Simulation summary

crystal	system	theory	remark	result
amorphous InGaZnO4 (cooled at 270 K/ps)	Zn atom (bonded to 4 O; 2.68 Å from the defect) at interstitial H (charge +1; as a hydroxyl; nearest metals Zn at 2.2 Å, Ga at 2.4 Å, Zn at 2.6 Å, Zn at 2.7 Å and In at 2.7 Å)	DFT-r2SCAN	such values missed their lab check; a learned potential made the glass	electric quadrupole interaction constant C_Q(⁶⁷Zn) 22.9 MHz; electric field gradient asymmetry parameter 0.28
In-Ga-Zn oxide (amorphous, 1:3:6 metal atomic ratio)	Zn atom (with a share of the trapped electrons; neighbours O at 1.91 and 1.97 Å; nearest metal In at 2.61 Å; 3.76 Å from the defect) at interstitial H (charge -1; as a hydroxyl; nearest metals Zn at 2.4 Å, Zn at 2.4 Å, Zn at 2.6 Å, Ga at 2.7 Å and Ga at 2.8 Å)	HSE06 on r2SCAN geometries	such values missed their lab check; a learned potential made the glass; metals trap two of the electrons, and in HSE06 such forms are almost never as stable as charge +1; includes a lasting rearrangement of the glass	electric quadrupole interaction constant C_Q(⁶⁷Zn) 42.4 MHz; electric field gradient asymmetry parameter 0.38
In-Ga-Zn oxide (amorphous, 2:1:2 metal atomic ratio)	Zn atom (bonded to 5 O at 1.94 to 2.24 Å), defect-free quenched configuration #3	LAK on r2SCAN geometries	such values missed their lab check; a learned potential made the glass	electric quadrupole interaction constant C_Q(⁶⁷Zn) -12.0 MHz
amorphous In-Zn oxide (In:Zn = 5:1)	Zn atom (bonded to 4 O; 2.63 Å from the defect) at interstitial H (charge +1; as a hydroxyl; nearest metals Zn at 2.6 Å, In at 2.7 Å, Zn at 2.8 Å, In at 2.9 Å and In at 3.2 Å)	LAK on r2SCAN geometries	such values missed their lab check; a learned potential made the glass	electric quadrupole interaction constant C_Q(⁶⁷Zn) -16.4 MHz
amorphous GaZnO_x (Ga/Zn = 1/1)	Zn atom (bonded to 5 O; 2.99 Å from the defect) at an O vacancy (charge +2; the missing O was bonded to 2 Ga and 2 Zn; nearest metals Ga at 2.5 Å, Zn at 2.6 Å, Zn at 3.0 Å, Ga at 3.1 Å and Zn at 3.1 Å)	DFT-r2SCAN	such values missed their lab check; a learned potential made the glass	electric quadrupole interaction constant C_Q(⁶⁷Zn) -14.6 MHz; electric field gradient asymmetry parameter 0.87
In-Ga-Zn oxide (amorphous, 1:3:2 metal atomic ratio)	Zn atom (bonded to 4 O; 3.48 Å from the defect) at an O vacancy (charge 0; the missing O was bonded to 3 In and 1 Ga; nearest metals Ga at 1.7 Å, In at 2.2 Å, In at 2.5 Å, In at 2.6 Å and Zn at 3.1 Å)	HSE06 on r2SCAN geometries	such values missed their lab check; a learned potential made the glass	electric quadrupole interaction constant C_Q(⁶⁷Zn) 28.3 MHz
amorphous In-Ga-Zn oxide (In:Ga:Zn = 2:2:1)	Zn atom (bonded to 4 O at 1.95 to 2.02 Å), defect-free, quenched sample 7	DFT-r2SCAN	such values missed their lab check; a learned potential made the glass	electric quadrupole interaction constant C_Q(⁶⁷Zn) -11.2 MHz; electric field gradient asymmetry parameter 0.78
amorphous In-Ga-Zn oxide (In:Ga:Zn = 1:1:2)	Zn atom (bonded to 4 O; 2.66 Å from the defect) at interstitial H (charge -1; as H on metal; nearest metals Zn at 1.7 Å, In at 1.9 Å, Zn at 2.7 Å, Ga at 2.9 Å and Zn at 3.4 Å)	LAK on r2SCAN geometries	such values missed their lab check; a learned potential made the glass; usually not the lowest form at this charge; includes a lasting rearrangement of the glass	electric quadrupole interaction constant C_Q(⁶⁷Zn) 27.4 MHz
In-Ga-Zn oxide (amorphous, 3:1:1 metal atomic ratio)	Zn atom (bonded to 4 O; 3.42 Å from the defect) at interstitial H (charge -1; as a hydroxyl; nearest metals In at 2.7 Å, In at 2.8 Å, In at 2.9 Å, Ga at 2.9 Å and Zn at 3.1 Å)	HSE06 on r2SCAN geometries	such values missed their lab check; a learned potential made the glass; it may ionize in a larger cell; metals trap two of the electrons, and in HSE06 such forms are almost never as stable as charge +1; includes a lasting rearrangement of the glass	electric quadrupole interaction constant C_Q(⁶⁷Zn) 35.3 MHz
amorphous InZnO_x (In/Zn = 1/3)	Zn atom (bonded to 4 O at 1.88 to 2.17 Å), defect-free quenched configuration #1	LAK on r2SCAN geometries	such values missed their lab check; a learned potential made the glass; the sign means little, as η is near 1	electric quadrupole interaction constant C_Q(⁶⁷Zn) -35.2 MHz
In-Ga-Zn oxide (amorphous, 4:2:3 metal atomic ratio)	Zn atom (bonded to 4 O; 3.57 Å from the defect) at interstitial H (charge -1; as H on metal; nearest metals In at 1.7 Å, In at 2.4 Å, In at 3.1 Å, Zn at 3.3 Å and Zn at 3.6 Å)	HSE06 on r2SCAN geometries	such values missed their lab check; a learned potential made the glass; usually not the lowest form at this charge	electric quadrupole interaction constant C_Q(⁶⁷Zn) -20.2 MHz
In-Ga-Zn oxide (amorphous, 1:1:4 metal atomic ratio)	Zn atom (bonded to 4 O; 3.24 Å from the defect) at an O vacancy (charge 0; the missing O was bonded to 1 In, 1 Ga and 1 Zn; nearest metals In at 1.9 Å, Zn at 2.0 Å, Ga at 2.0 Å, Zn at 3.2 Å and Zn at 3.3 Å)	LAK on r2SCAN geometries	such values missed their lab check; a learned potential made the glass; it may ionize in a larger cell	electric quadrupole interaction constant C_Q(⁶⁷Zn) 8.4 MHz
amorphous InZnO_x (In/Zn = 1/5)	Zn atom (bonded to 4 O at 1.93 to 2.10 Å), defect-free quenched configuration #2	DFT-r2SCAN	such values missed their lab check; a learned potential made the glass; the sign means little, as η is near 1	electric quadrupole interaction constant C_Q(⁶⁷Zn) -16.5 MHz; electric field gradient asymmetry parameter 0.90
amorphous In-Ga-Zn oxide (In:Ga:Zn = 5:1:3)	Zn atom (bonded to 4 O at 1.92 to 2.11 Å), defect-free, quenched sample 4	LAK on r2SCAN geometries	such values missed their lab check; a learned potential made the glass	electric quadrupole interaction constant C_Q(⁶⁷Zn) 26.1 MHz
amorphous InZnO_x (In/Zn = 1/1)	Zn atom (bonded to 4 O; 3.93 Å from the defect) at an O vacancy holding two H (charge +2; as one H on metal and a hydroxyl; the missing O was bonded to 4 In; nearest metals In at 1.9 Å, In at 2.2 Å, In at 2.3 Å, In at 2.3 Å and Zn at 3.5 Å)	HSE06 on r2SCAN geometries	such values missed their lab check; a learned potential made the glass	electric quadrupole interaction constant C_Q(⁶⁷Zn) 22.0 MHz
amorphous GaZnO_x (Ga/Zn = 1/2)	Zn atom (bonded to 4 O; 3.72 Å from the defect) at an O vacancy (charge +2; the missing O was bonded to 4 Zn; nearest metals Zn at 2.2 Å, Zn at 2.6 Å, Zn at 3.0 Å, Ga at 3.1 Å and Zn at 3.2 Å)	HSE06 on r2SCAN geometries	such values missed their lab check; a learned potential made the glass	electric quadrupole interaction constant C_Q(⁶⁷Zn) 15.3 MHz